DFT results

HfB2 (space group P6/mmm), F migration by the interstitial mechanism, at the highest saddle for diffusion within the (001) plane, F next to 2 Hf and 4 B / r2SCAN / closest F-Hf contact 1.90 angstrom / closest F-B contact 2.19 angstrom / distance from F to the nearest ideal Hf lattice site 1.57 angstrom / jump length of F 1.81 angstrom